Simulation summary

## insertion channel of the gas-phase SiF2 + MoO2I2 reaction leading to MoO2(SiF2I)I
ωB97X-D3(BJ) results
d(Mo-I) for the reacting bond of reactant 1: 2.57 Å
MBO(Mo–I) for the reacting bond in the first reactant: 1.12
Hirshfeld charge of Mo in the first reactant: 0.75 e